{"compound": "Sn2CoCu4Ag", "space_group": "No. 25", "system": "biaxially strained by -2% in the (010) plane", "method": "SevenNet-l3i5 (machine-learned potential)", "volume [Å³/atom]": 14.8}
{"compound": "Ta2PbKO6", "space_group": "No. 225", "system": "+2% axial strain in the [110] direction", "method": "DFT-PBEsol", "volume [Å³/atom]": 13.0}